Calculated properties

When Zr_Hf–Ti_Hf in monoclinic hafnium oxide (charge +1, spin 1/2, about C1 symmetry, nucleus: O with 3 Hf at 2.15 to 2.24 Å and 1 Ti at 2.24 Å, 2.83 Å from the atom with the most spin) is calculated with r2SCAN on HSE06 geometries, the quadrupole coupling eQVzz/h of ¹⁷O is -1.63 MHz and the net spin on the atom (in its Voronoi cell) is 0.018 electrons.